Computed values

We ran PBEsol on orthorhombic Zn<sub>2</sub>Pr (space group Imma) and found that its PBEsol orientation-averaged coefficient of linear thermal expansion α at 300 K in the full quasiharmonic approximation is 20.0 10⁻⁶/K, its PBEsol percentage of the other modes' thermal expansion cancelled at 300 K by phonons that stiffen on expansion is 0.0 % and its mean linear CTE mismatch vs 21 × 10⁻⁶/K at 300 K (PBEsol) is 2.9 10⁻⁶/K.
When defect chalcopyrite mercury thiogallate is calculated with r2SCAN+rVV10, the effective hole mass m<sub>h</sub>* along the direction of largest mass is 1.13 m_e, the energy separation to the next band at the valence band maximum is 0.00 eV, the minimum CB to CB+1 separation ΔE<sub>min</sub> around the CBM is 1.74 eV, the closest approach in energy of the top valence band to the next lower band around the VBM is 0.00 eV and the average effective mass of the heavier carrier is 1.09 m_e.
When orthorhombic SiHCl (space group Pnma) is calculated with r2SCAN+rVV10, the cell volume per atom is 21.0 Å³/atom.
When tetragonal HgTl<sub>2</sub>GeS<sub>4</sub> (space group I-42m) is calculated with HSE06, the calculated lowest direct bandgap is 1.65 eV.